First-principles data

GGA-PBEsol gives Al4PAs3 (Amm2) (at 4 GPa) a lowest optical phonon at the zone centre (negative if imaginary) of 63.87 cm⁻¹, a mean lattice thermal conductivity at 300 K of 41.15 W/(m K) and a mean lattice thermal conductivity at 300 K with a single isotope of each element of 41.15 W/(m K).
GGA-PBEsol gives rhombohedral ZnGeSe3 (#148) a lowest optical phonon at the zone centre (negative if imaginary) of 55.64 cm⁻¹.
r2SCAN meta-GGA gives Hf2W3Mn (R-3m) a lowest optical phonon at the zone centre (negative if imaginary) of 114.8 cm⁻¹.
HSE06 hybrid DFT gives trigonal SrZnS2O8 (#164) a lowest optical phonon at the zone centre (negative if imaginary) of -72.75 cm⁻¹.